First-principles data

Crystal	Method	Remark	Result
formation of Mo(N(CH3)2)* and O* from MoO(N(CH3)2)* on the (321) surface of molybdenum	harmonic transition-state theory on RPBE//rev-vdW-DF2	-	log10 kf(200 °C) in s⁻¹ 7.5; log10 kf(300 °C) in s⁻¹ 8.5; log10 kf(400 °C) in s⁻¹ 9.2; lg(k_rev/s⁻¹) at 300 °C, site-normalised, unit coverages 7.0
elementary step CH3NCH2* → CH2NCH2* + H* on the Ni-terminated (100) surface of δ-Ni2Si (axes b < a < c)	harmonic transition-state theory on optB88-vdW//rev-vdW-DF2	the same calculation in rev-vdW-DF2 missed its lab check on barriers	log10 kf(200 °C) in s⁻¹ 4.9; log10 kf(300 °C) in s⁻¹ 6.1; log10 kf(400 °C) in s⁻¹ 6.9; lg(k_rev/s⁻¹) at 300 °C, site-normalised, unit coverages 9.7; log10 of the reactive sticking probability at 300 °C 0.0
C2H6* → 2 CH3* on Co/Si-terminated CoSi(100)	harmonic transition-state theory on rev-vdW-DF2	this method missed its lab check on barriers	log10 kf(200 °C) in s⁻¹ -10.6; log10 kf(300 °C) in s⁻¹ -6.6; log10 kf(400 °C) in s⁻¹ -3.8; lg(k_rev/s⁻¹) at 300 °C, site-normalised, unit coverages -6.1; log10 of the reactive sticking probability at 300 °C -18.3
the reaction AlH3Cl* + IrCl2* → AlH2Cl* + IrHCl2* on Ir(111)	harmonic transition-state theory on rev-vdW-DF2	this method missed its lab check on barriers; a bond is so stretched that an adsorbate may be little more than its pieces; the barrier may be far too high, as the path may not begin at the reactant's lowest pose; only an estimate, as no saddle converged	log₁₀(k1/s⁻¹), forward step, per site with θ = 1 for each adsorbed reactant, T = 200 °C 7.6; log₁₀(k1/s⁻¹), forward step, per site with θ = 1 for each adsorbed reactant, T = 300 °C 8.4; log₁₀(k1/s⁻¹), forward step, per site with θ = 1 for each adsorbed reactant, T = 400 °C 9.0; lg(k_rev/s⁻¹) at 300 °C, site-normalised, unit coverages 8.2
breakdown of CH3C(C)CHC(C)CH2 already adsorbed on ruthenium (10-15) into CH3C(C)CH* and CH2CC*	harmonic transition-state theory on optB88-vdW//rev-vdW-DF2	the same calculation in rev-vdW-DF2 missed its lab check on barriers	log10 kf(200 °C) in s⁻¹ 1.6; log10 kf(300 °C) in s⁻¹ 3.8; log10 kf(400 °C) in s⁻¹ 5.3; lg(k_rev/s⁻¹) at 300 °C, site-normalised, unit coverages 4.1
breakdown of CCHCHC(C)CHC already adsorbed on rhodium (211) into CCHCHCC* and CHC*	harmonic transition-state theory on rev-vdW-DF2	this method missed its lab check on barriers	log10 kf(200 °C) in s⁻¹ 2.1; log10 kf(300 °C) in s⁻¹ 4.1; log10 kf(400 °C) in s⁻¹ 5.5; lg(k_rev/s⁻¹) at 300 °C, site-normalised, unit coverages -1.1
surface reaction SiH3SiH2(a) → SiH3(a) + SiH2(a) over Si-terminated IrSi(011) (axes b < a < c)	harmonic transition-state theory on optB88-vdW//rev-vdW-DF2	the same calculation in rev-vdW-DF2 missed its lab check on barriers; an adsorbate has partly split; further bonds break past the saddle	log10 kf(200 °C) in s⁻¹ 5.6; log10 kf(300 °C) in s⁻¹ 6.9; log10 kf(400 °C) in s⁻¹ 7.7
CH2C(C)C(ads) → CHC(C)C(ads) + H(ads) on the Ni(111) surface	harmonic transition-state theory on r2SCAN+rVV10//rev-vdW-DF2	the same calculation in rev-vdW-DF2 missed its lab check on barriers	log10 kf(200 °C) in s⁻¹ 3.9; log10 kf(300 °C) in s⁻¹ 5.4; log10 kf(400 °C) in s⁻¹ 6.5; lg(k_rev/s⁻¹) at 300 °C, site-normalised, unit coverages 8.5